DFT (r2SCAN) gives a neutral Mg-on-Zn antisite (site 2 of 4) in Mg3Zn8Sn (P3m1) (36-atom cell, from the pure elements) a formation enthalpy of 0.10 eV.
vdW-DF2 gives a neutral native Ge interstitial (Ge$_{\mathrm{i}}$) in Hf$_3$Ge (No. 1) (32-atom supercell, Ge-rich conditions) (remark: doubtful: it includes the strain energy of another functional's geometry) a formation enthalpy of 2.31 eV.
DFT (r2SCAN) gives a neutral Al vacancy (next to 6 Al, 4 Rh and 4 Ru) in RuRh2NiAl4 (P4mm) (32-atom cell, from the pure elements) (remark: doubtful) a formation enthalpy of 4.04 eV.
r2SCAN+rVV10 predicts that a neutral Mn vacancy (V$_{\mathrm{Mn}}$) in YCuMnGe$_2$ (No. 119) (25-atom cell, μ$_i$ = μ$_i$(pure element)) (remark: doubtful: it includes the strain energy of another functional's geometry) has a formation enthalpy of 0.89 eV.
hybrid DFT (HSE06) gives a neutral Sc vacancy (V$_{\mathrm{Sc}}$) in ScPt$_7$ (No. 225) (32-atom supercell, Pt-rich conditions) (remark: doubtful: it includes the strain energy of another functional's geometry) a formation enthalpy of -0.18 eV.
hybrid DFT (HSE06) predicts that a neutral La vacancy (next to 4 Bi and 8 La) in La6AlBi (P4/mmm, tetragonal) (32-atom cell, chemical potentials of the pure elements) (remark: doubtful: it includes the strain energy of another functional's geometry) has a formation enthalpy of 0.97 eV.
DFT (r2SCAN) predicts that a neutral Pt vacancy in PtAl3 (Cmcm) (32-atom cell, Al-rich) has a formation enthalpy of 1.32 eV.
DFT (r2SCAN) predicts that a neutral Sc vacancy (V$_{\mathrm{Sc}}$) (13-fold site) in Sc$_3$Se (No. 1) (32-atom supercell, Sc-rich conditions) has a formation enthalpy of 1.17 eV.
DFT (LDA) gives a neutral Sc vacancy (V$_{\mathrm{Sc}}$) (next to 8 Mg and 6 Sc) in CaMg$_5$Sc$_4$ (No. 123) (40-atom cell, μ$_i$ = μ$_i$(pure element)) (remark: doubtful: it includes the strain energy of another functional's geometry) a formation enthalpy of 1.53 eV.
hybrid DFT (HSE06) gives a neutral La vacancy (V$_{\mathrm{La}}$) in La$_4$AgGa (No. 124) (24-atom cell, μ$_i$ = μ$_i$(pure element)) (remark: doubtful: it includes the strain energy of another functional's geometry) a formation enthalpy of 1.48 eV.
hybrid DFT (HSE06) predicts that a neutral Zr vacancy in Zr2AgIn (P4/mmm) (32-atom cell, from the pure elements) (remark: doubtful: it includes the strain energy of another functional's geometry) has a formation enthalpy of 1.71 eV.
DFT (r2SCAN) predicts that a neutral N vacancy (V$_{\mathrm{N}}$) (next to 2 In, 3 Sc and 1 Y) in YSc$_2$InN$_4$ (No. 10) (32-atom cell, μ$_i$ = μ$_i$(pure element)) has a formation enthalpy of 2.99 eV.
mBEEF predicts that a neutral vanadium-on-Co antisite in VCoSi (No. 189) (27-atom cell, μ$_i$ = μ$_i$(pure element)) (remark: doubtful: it includes the strain energy of another functional's geometry) has a formation enthalpy of 0.48 eV.
SevenNet-0 (machine-learned potential) predicts that a neutral Mg vacancy (V$_{\mathrm{Mg}}$) (12-fold site) in Mg$_3$Ag$_7$Ga$_2$ (No. 139) (24-atom cell, μ$_i$ = μ$_i$(pure element)) (remark: doubtful: it relaxed to a cell whose proportions differ from the given one's by over 8%) has a formation enthalpy of 1.47 eV.
hybrid DFT (HSE06) predicts that a neutral Mo vacancy (site 1 of 2) in ZrMoN2 (R-3) (48-atom cell, from the pure elements) (remark: doubtful: it includes the strain energy of another functional's geometry) has a formation enthalpy of 1.88 eV.
vdW-DF-cx predicts that a neutral La-on-Ba antisite in BaLaO (P4/nmm) (24-atom cell, from the pure elements) (remark: doubtful: it includes the strain energy of another functional's geometry) has a formation enthalpy of 0.64 eV.
r2SCAN+SOC predicts that a neutral Zr vacancy (V$_{\mathrm{Zr}}$) (14-fold site) in Zr$_3$Pd$_5$ (No. 123) (32-atom supercell, Zr-rich conditions) (remark: doubtful: it includes the strain energy of another functional's geometry) has a formation enthalpy of 2.99 eV.
DFT-PBEsol gives a neutral Ti-on-Mo antisite (Ti$_{\mathrm{Mo}}$) (site 1 of 3) in Zr$_2$TiMo$_3$N$_6$ (No. 149) (36-atom cell, μ$_i$ = μ$_i$(pure element)) a formation enthalpy of -2.11 eV.
hybrid DFT (HSE06) predicts that a neutral H interstitial (H$_{\mathrm{i}}$) in Y$_2$GaSi$_2$ (No. 127) (30-atom cell, μ$_i$ = μ$_i$(pure element)) (remark: doubtful: it includes the strain energy of another functional's geometry) has a formation enthalpy of 0.31 eV.
SevenNet-l3i5+D3(BJ) (machine-learned potential) gives a neutral Al vacancy (V$_{\mathrm{Al}}$) (site 2 of 2) in Ga$_4$Al$_2$N$_3$P$_3$ (No. 3) (24-atom cell, μ$_i$ = μ$_i$(pure element)) a formation enthalpy of 2.57 eV.
TM predicts that a neutral W vacancy in Ti2WAl (Fm-3m) (32-atom cell, from the pure elements) (remark: doubtful: it includes the strain energy of another functional's geometry) has a formation enthalpy of 1.23 eV.
MACE-MPA-0 (machine-learned potential) gives a neutral O vacancy (V$_{\mathrm{O}}$) in SrTeO$_4$ (No. 88) (24-atom cell, μ$_i$ = μ$_i$(pure element)) a formation enthalpy of 1.17 eV.
BLYP predicts that a neutral Sr vacancy (next to 2 Ga and 5 Pt) in Sr4Pt3Ga (Pmm2) (32-atom cell, from the pure elements) (remark: doubtful: it includes the strain energy of another functional's geometry) has a formation enthalpy of 1.67 eV.
BEEF-vdW predicts that a neutral Al vacancy (V$_{\mathrm{Al}}$) in Al$_2$BiSbO$_8$ (No. 65) (24-atom cell, μ$_i$ = μ$_i$(pure element)) has a formation enthalpy of 12.49 eV.